According to r2SCAN+rVV10, C12H9I2N3Pb (No. 9) has a formation energy of -0.1 eV/atom.
At the r²SCAN level, ZrAuZn (P-6m2) shows a formation energy of -0.5 eV/atom.
According to r2SCAN+rVV10, the cesium rubidium silver chloride Cs2RbAgCl5 (No. 36) has a formation energy of -1.7 eV/atom.
At the r²SCAN level, TiGe2O6 (No. 15) shows a formation energy of -2.3 eV/atom.
At the r²SCAN level, LaY2Ir7Cu2 intermetallic (No. 166) shows a formation energy of -0.7 eV/atom.
According to r²SCAN, YAg7Ga5 intermetallic (No. 44) has a formation energy of -0.1 eV/atom.
According to r²SCAN, Sc4CuZnAl2 intermetallic (No. 166) has a formation energy of -0.4 eV/atom.
According to r²SCAN, MgTaIr2 intermetallic (No. 47) has a formation energy of -0.6 eV/atom.
According to r²SCAN, the zirconium vanadium silicide ZrVSi (No. 129) has a formation energy of -0.8 eV/atom.
At the r²SCAN level, the actinium silver oxide AcAg2O4 (No. 15) shows a formation energy of -1.5 eV/atom.
According to r²SCAN, YNi2Al intermetallic (No. 59) has a formation energy of -0.5 eV/atom.
At the r²SCAN level, ScZnIn2 intermetallic (No. 123) shows a formation energy of -0.4 eV/atom.
At the r2SCAN+rVV10 level, the yttrium scandium telluride YScTe (No. 129) shows a formation energy of -1.1 eV/atom.
According to r²SCAN, the zirconium lead phosphide Zr5Pb3P (No. 193) has a formation energy of -0.7 eV/atom.
According to r²SCAN, LuCo5P3 (Pnma) has a formation energy of -0.8 eV/atom.
According to r²SCAN, the cesium zinc scandium fluoride CsZnScF6 (No. 74) has a formation energy of -3.5 eV/atom.